DFT results

HfZrTa2Se8 (space group C2/m, no. 12) by r2SCAN+D3(BJ) -> formation enthalpy -1.20 eV per atom
InGaY2N4 (space group R3m, no. 160), uniaxially strained by +3.6% along [11-20] by r2SCAN -> strain energy per atom 6.975 meV/atom, uniaxial tensile stress (negative in compression) 3.694 GPa
Au4In2SnBi3Sb2 (space group I-42m) by PET-MAD-S 1.6 (machine-learned potential) -> formation enthalpy -0.02 eV per atom
Li3F2Cl (space group P-3m1) by PBEsol -> elastic modulus C33 99.21 GPa, elastic modulus C44 30.34 GPa, Poisson's ratio (Voigt–Reuss–Hill average) 0.287, isotropic aggregate VP 6.051 km s⁻¹, speed of sound (shear waves, polycrystal) 3.305 km s⁻¹, Debye temperature from elastic wave velocities 497.5 K
Li2ReBr5Cl (space group P1) by rVV10 (remark: not the ground state; doubtful) -> reciprocal of the direction-averaged inverse hole effective mass 2.034 m0
Y3LuCo4 (space group Cm) by r2SCAN+SOC -> density of states within about 0.2 eV of the Fermi energy 0.933 states/eV per atom
B5P2As2Sb (space group R3m, no. 160) by r2SCAN (remark: without LO-TO splitting) -> highest-frequency Γ mode without LO–TO splitting 770 cm^-1
Mg3ZnO4 (space group C2/m, no. 12), -0.8% equibiaxial strain in (010) by SCAN0 -> computed minimum direct energy gap 6.917 eV
Au2MgSiS4 (space group Pmn21) by PET-MAD-S 1.6 (machine-learned potential) -> bulk modulus B 26 GPa
RuW2C2N (space group Amm2, no. 38) by vdW-DF-cx (remark: doubtful: it includes the strain energy of another functional's geometry) -> formation enthalpy -0.09 eV per atom
La4CuAl (space group P4/mmm) by PBEsol -> Voigt–Reuss–Hill shear modulus 17.98 GPa, E_VRH 45.78 GPa, elastic modulus C11 63.15 GPa, elastic modulus C12 35.70 GPa, elastic modulus C13 23.44 GPa, elastic modulus C33 34.10 GPa
Li2ClI (space group I-42d, no. 122), -1.5% equibiaxial strain in (001) by PBE0 -> computed bandgap 6.25 eV
Al5AsSb4 (space group I-4, no. 82), at 1.5 GPa by PBEsol (remark: without LO-TO splitting) -> highest-frequency Γ mode without LO–TO splitting 339 cm^-1
Rb2CaCd2Te4 (space group C2/m) by DD-PBE0 -> computed bandgap 2.42 eV
RuPt3 (space group P4/mmm) by PBEsol -> density of states within about 0.2 eV of the Fermi energy 1.355 states/eV per atom, Voigt–Reuss–Hill shear modulus 119.6 GPa, E_VRH 316.9 GPa, elastic modulus C11 469.4 GPa, elastic modulus C12 196.1 GPa, elastic modulus C13 240.5 GPa
TiIrAl (space group P-62m, no. 189) by PBEsol -> bulk modulus B 195 GPa
ZrPt2S2Se4 (space group P3m1) by r2SCAN+D3(BJ) -> minimum optical phonon frequency ω_min at the Γ point (imaginary modes negative) 25.35 cm^-1
Pt6CuSb (space group Fm-3m, no. 225) by SG4 -> Voigt–Reuss–Hill shear modulus 67.91 GPa, E_VRH 186.6 GPa, elastic modulus C11 312.2 GPa, elastic modulus C12 212.7 GPa, elastic modulus C44 83.63 GPa, Poisson's ratio (Voigt–Reuss–Hill average) 0.373
Mg2CdSnS4 (space group R3m, no. 160) by PBEsol (remark: without LO-TO splitting) -> highest-frequency Γ mode without LO–TO splitting 342 cm^-1
TiCuAl6 (space group Cmmm) by LDA -> density of states within about 0.2 eV of the Fermi energy 0.682 states/eV per atom
Mg6In2N (space group P4/mmm, no. 123) by r2SCAN+rVV10 (remark: doubtful: the average over energy may be far from the value at the Fermi level itself, and can even change the other way) -> density of states within about 0.2 eV of the Fermi energy 0.290 states/eV per atom
Rb2O (space group P-3m1, no. 164) by WC (remark: doubtful: it includes the strain energy of another functional's geometry) -> formation enthalpy -0.96 eV per atom; vs experiment: Rb2O (Fm-3m): formation enthalpy = -82.9 kcal/mol, or -1.2 eV/atom (298 K)
InTaO4 (space group C2/m, no. 12), uniaxially strained by +1.5% along [010] by RS-DDH -> computed bandgap 5.97 eV
PdPt7Si4 (space group I-42m, no. 121) by HSE12 -> density of states within about 0.4 eV of the Fermi energy 0.195 states/eV per atom
HgPtCl6 (space group C2/m, no. 12) by rVV10 (remark: without LO-TO splitting) -> highest-frequency Γ mode without LO–TO splitting 309 cm^-1
ZrNbAs (space group I4/mmm, no. 139) by r2SCAN -> V/N 18.5 Å³ per atom
YAlSn (space group P-6m2, no. 187) by PBEsol -> formation enthalpy -0.50 eV per atom
CdCo3Al2 (space group P4/mmm) by PBEsol -> bulk modulus B 173 GPa
stranskiite (CuZn2As2O8) by r2SCAN -> magnetic moment 0.08 μ_B/atom
RbMgBiBr6 (space group P312, no. 149) by LDA (remark: doubtful: it relaxed to a cell whose proportions differ from the given one's by over 8%) -> me* 0.77 m0
CuSc2CrO6 (space group C2/m, no. 12) by HSE06 -> formation enthalpy -2.49 eV per atom
Hf4NiZn (space group Cmmm, no. 65) by MACE-MPA-0 (machine-learned potential) -> bulk modulus B 112 GPa